DFT results

Crystal, Space group, System, experimental value, Theory, Remark, Result
Hf2MnSb5Zr8, "I422, tetragonal", "(110) face, slab: large", -, r2SCAN, -, F adsorption energy (r2SCAN) -2.92 eV
La2S3, Pnma, -, -, "a calculation of effective masses (r²SCAN on HSE06's structure, without spin-orbit coupling)", -, "energy separation between the CBM and the opposite-spin conduction band edge 0.00 eV; energy of the next band above the CBM at the same k-point, relative to the CBM 0.69 eV; minimum splitting between the top two valence bands near the VBM 0.00 eV; mh* along the lightest direction 0.92 m0; mh* along the heaviest direction 1.75 m0; depth of the highest opposite-spin valence state below the valence band maximum 0.00 eV"
In5Lu6O18Sb, "P1, triclinic", -, -, r²SCANh, -, cell volume per atom 13.4 Å³ per atom
I4LiMn, "P21/c, monoclinic", -, -, r²SCAN+rVV10, -, magnetization M 0.00 μ_B/atom
Ti3V2Mn3, Immm, -, -, r2SCAN, -, theoretical VBM–CBM gap 0.00 eV
strontium dialuminate, "C2/c, monoclinic", -, "SrAl4O7 (C2/c): optical gap 5.11 eV (powder, doped with 15% Dy3+, combustion synthesis, UV absorption)", G₀W₀@r²SCAN, -, theoretical electronic energy gap Eg in the G0W0 approximation 7.01 eV
InOTi3, "Pm-3m, cubic", "(100) face, slab: large", -, r2SCAN, -, H adsorption energy (r2SCAN) -0.888 eV
Al2InNi5, "I4/mmm, tetragonal", -, -, r2SCAN, -, K0 173 GPa
Li4O8Zr3, "P2/c, monoclinic", -, -, HSE06, -, theoretical VBM–CBM gap 5.42 eV
Cu2NiO4Sn, "P2/m, monoclinic", -, -, r2SCAN, -, cell volume per atom 12.1 Å³ per atom
Cs3(SH)S, P21/c, -, -, r²SCAN+rVV10, -, formation enthalpy -1.08 eV/atom
N4Ni7Sr3, "Immm, orthorhombic", -, -, r2SCAN, -, magnetization M 0.00 μ_B/atom
LiVP4O12·6H2O, "P-1, triclinic", -, -, HSE06, -, theoretical VBM–CBM gap 3.80 eV
BRe3, "C2/m, monoclinic", spin-paired calculation, BRe3 (Cmcm): density 19.66 g/cm³ (X-ray density), r2SCAN, -, ρ 19.18 g/cm³; E_coh per atom 7.31 eV/atom; total DOS at the Fermi energy 0.507 per eV per atom
Ba6O8Th, "Fm-3m, cubic", -, -, r2SCAN, -, clamped-ion permittivity ε∞ computed with the r2SCAN functional 3.57
CeMg2Si2-type As2BaPd2, -, (113) face, -, r2SCAN, -, workfunction 3.54 eV
Cu8Ge3, P21/m, -, -, r²SCAN+rVV10, -, weighted surface energy γ̄ (Wulff shape) 1.28 J/m^2; Wulff area ratio A_{hkl}/A_total for the dominant form 25 %; flatness of the Wulff construction 1.12; elongation of the equilibrium morphology 1.04; 5 nm particle formation energy 0.158 eV/atom
Ag2Se3Sn, "Cc, monoclinic", -, -, r²SCAN+rVV10, -, formation enthalpy -0.26 eV/atom
CsCu3O2, "P-3m1, trigonal", (0001) face, -, r2SCAN, -, surface energy per unit area 0.29 J/m^2
P2Sn2Sr, "R-3m, rhombohedral", -, -, HSE06, -, theoretical VBM–CBM gap 0.12 eV
GeAsSe, Pnna, -, -, HSE06, -, theoretical smallest valence-to-conduction band separation at the same k-point 2.38 eV
Mg3S2Se, "P-3m1, trigonal", -, -, HSEsol, -, magnetization M 0.00 μ_B/atom
Ca3PtSr, "Cmmm, orthorhombic", (010) face, -, r2SCAN, -, workfunction 2.56 eV
AgLa4O7, "P-1, triclinic", (10-1) face, -, r2SCAN, -, surface energy per unit area 0.80 J/m^2
N3Y4Zn, "P63/mmc, hexagonal", -, -, PBEsol, -, cell volume per atom 16.8 Å³ per atom
HgBeSe2, P-4m2, -, -, r²SCAN+rVV10, -, magnetization M 0.00 μ_B/atom
pyrite-type osmium diselenide, -, (100) face, -, PET-MAD, -, machine learning force field (MLFF) energy of nondissociative CH4 adsorption at MLFF-relaxed geometries -0.35 eV
orthopyroxene Ge2InLiO6, -, -, -, HSE06, -, theoretical VBM–CBM gap 4.56 eV
MoO4Zr, "I41/amd, tetragonal", -, -, r²SCAN+U, -, magnetization M 0.33 μ_B/atom
sulvanite-type copper vanadium telluride, -, -, -, r²SCAN+rVV10, another defect is cheaper, lowest energy change on exchanging the positions of two dissimilar atoms 2.24 eV
L12 In3Sc, -, (111) face, -, r2SCAN, "on (111), N next to In and Sc, H to Sc", "energy of dissociatively adsorbed NH3 with adjacent fragments, using the r²SCAN functional -0.23 eV"
Al4LiRu3, "Im-3m, cubic", (211) face, -, r2SCAN, -, surface energy per unit area 2.21 J/m^2